r2SCAN molecular dynamics gives the recoil ejection of SiCl from the surface of Si(111):Cl (1 Cl on each outermost Si) (kick 50° from the outward normal at a random open azimuth to the group SiCl as a whole, which has 3 Si-Si bonds to the surface and whose Si lies 2.06 Å below the highest atom, 1.15 nm² cell at 0 K, one trajectory after a recoil of 8.811 eV) a normal component of the SiCl kinetic energy after 175.3 fs of 0.73 eV, a normal component of the SiCl kinetic energy after 210.76 fs of 0.67 eV and a normal component of the SiCl kinetic energy after 243.68 fs of 0.64 eV.